With r2SCAN, we obtain for In2O3 (Ia-3) with I on 2.08% of the O sites (9.5×10²⁰ cm⁻³) (periodic array of neutral dopants, at the undoped r2SCAN lattice, no spin-orbit coupling) (remark: the same calculation in HSE06 missed its lab check) a calculated change in the band gap on doping (between the host-like band edges) of 0.063 eV.
Calculations on the recoil ejection of P from the surface of pristine (110) facet of GaP (single recoil event of 11.29 eV, P knocked outward at 0° to the surface normal, starting 2.13 Å below the highest atom, 4 P-Ga bonds to the substrate, 1.25 nm² supercell at 0 K) with r2SCAN molecular dynamics yield a rise of the P (at 6.54 fs) of 0.54 Å, a rise of the P (at 13.72 fs) of 1.07 Å, a rise of the P (at 21.58 fs) of 1.56 Å, a rise of the P (at 30 fs) of 2.03 Å, a rise of the P (at 41.14 fs) of 2.56 Å and a rise of the P (at 52.16 fs) of 3.02 Å.
With r2SCAN, we obtain for a Zn atom (neighbours O at 1.99, 2.00 and 2.13 Å; H at 1.65 Å; nearest metal Zn at 2.64 Å; 1.65 Å from the defect) at an O vacancy holding one H (charge -1; as H on metal; the missing O was bonded to 2 Ga and 2 Zn; nearest metals Ga at 1.6 Å, Zn at 1.7 Å, Zn at 2.0 Å, Ga at 2.5 Å and Zn at 3.4 Å) in amorphous InGaZnO4 (cooled at 3 K/ps) (remark: such values missed their lab check; a learned potential made the glass; it may ionize in a larger cell; metals trap two of the electrons, and in HSE06 such forms are almost never as stable as charge +1) a quadrupole coupling C_Q of ⁶⁷Zn of 14.6 MHz and a field-gradient asymmetry η of 0.56.
Calculations on monoclinic P21/c Hf0.5Zr0.5O2 co-doped with Y (12.5%) and W (6.25%) on the cation sublattice (zero stress, one Hf13Zr13Y4W2O64 special quasirandom structure (SQS)) with HSE06 on r2SCAN+rVV10 geometries (remark: not checked against measurements) yield an energy relative to the polar Pca21 phase of -52.3 meV per formula unit.
Calculations on the reaction Rh(EtCp)(chd)* + O* → Rh(EtCp)* + cyclo[CH(O)CHCH2CH2CHCH]* on Rh(100) (chd: 1,3-cyclohexadiene) with harmonic transition-state theory on optB88-vdW//rev-vdW-DF2 (remark: the same calculation in rev-vdW-DF2 missed its lab check on barriers; the path may rise further; only an estimate, as no saddle converged) yield a log10 of the forward rate constant in s⁻¹ (200 °C, per site at unit coverages) of 7.3, a log10 of the forward rate constant in s⁻¹ (300 °C, per site at unit coverages) of 8.2, a log10 of the forward rate constant in s⁻¹ (400 °C, per site at unit coverages) of 8.9 and a log10 of the backward rate constant in s⁻¹ (300 °C, per site at unit coverages) of -7.9.
Calculations on the aqueous conversion of [Pb(H2PO4)2(H2O)3] (roughly square pyramidal, singlet, ligand bound by 2 phosphoryl O, protonated at phosphoryl O ×4) to [Pb(H2PO4)2(H2O)2] (seesaw, singlet, ligand bound by 2 phosphoryl O, protonated at phosphoryl O ×4) (balanced by liquid water; ligand, in any protonation state: phosphate) with r2SCAN-D4/SMD//B3LYP-D4 with no outer waters (remark: not checked against measurements) yield a standard Gibbs energy change at 25 °C of -10.1 kJ/mol.
With transition-state theory on RPBE with PBEsol's prefactor, we obtain for one Pd adatom at the A step of Hf(0001), the step with a square microfacet (remark: the same calculation in r2SCAN+rVV10 missed its lab check on barriers; the slab's magnetism may be an artefact) a rate per path of hopping on the terrace (25 °C) of 3.1e+07 s⁻¹, a rate per path of hopping on the terrace (100 °C) of 3e+08 s⁻¹, a rate per path of hopping on the terrace (250 °C) of 3.9e+09 s⁻¹ and a rate per path of hopping on the terrace (400 °C) of 1.6e+10 s⁻¹.
Calculations on the reaction SiH3* + H* → SiH2* + H2(g) (elimination from an adsorbed fragment; the group's H leaves with the other site's H) at the two atoms of one dimer (Si-SiH3 and Si-H) on otherwise H-passivated 3C-SiC(001)-2×1 (slab model with a 1.52 nm² lateral cell) with RPBE//r2SCAN+rVV10 (remark: not checked against measurements) yield an activation barrier of 2.69 eV.
With LAK on r2SCAN geometries, we obtain for an O atom (bonded to 4 In; 2.80 Å from the defect) at an O vacancy holding two H (charge 0; as two H on metals; the missing O was bonded to 4 In; nearest metals In at 2.1 Å, In at 2.2 Å, In at 2.3 Å, In at 2.4 Å and Ga at 3.2 Å) in amorphous oxide with a metal composition of In:Ga:Zn = 4:1:1 (remark: such values missed their lab check; a learned potential made the glass; the sign means little, as η is near 1) a quadrupole coupling C_Q of ¹⁷O of 2.51 MHz.
Calculations on an O atom (bonded to 2 In and 1 Ga; 3.73 Å from the defect) at an O vacancy (charge 0; the missing O was bonded to 3 In; nearest metals In at 1.8 Å, In at 2.0 Å, In at 2.5 Å, Zn at 3.4 Å and Ga at 3.5 Å) in amorphous oxide with a metal composition of In:Ga:Zn = 2:3:1 with LAK on r2SCAN geometries (remark: such values missed their lab check; a learned potential made the glass; the sign means little, as η is near 1) yield a quadrupole coupling C_Q of ¹⁷O of -3.81 MHz.
With r2SCAN+rVV10, we obtain for interstitial Ar in Al2SbAs (space group P-4m2) (an ordered alloy) a distance from the Ar atom to its nearest neighbour, As (charge +2) of 2.79 Å.
Calculations on a surface Hf atom (bonded to 6 O, and to O of the adsorbate; 2.0 Å below the adsorbate-free surface's top heavy atom) beside intact adsorbed MeOH on hydroxylated m-HfO2(-111) with 2.3 terminal OH, 2.3 bridging OH and 2.3 H2O per nm² (surface coverage 0.76 nm⁻²) with PBEsol ΔSCF on r2SCAN+rVV10 geometries (remark: its lab check passed, but had no case like this; its calibration, in a metal, may not carry over; less sure for a transition metal in a compound) yield a core-level Hf 4f7/2 binding energy (from the vacuum level of the adsorbate-free surface, calibrated to one measured line) of 20.76 eV.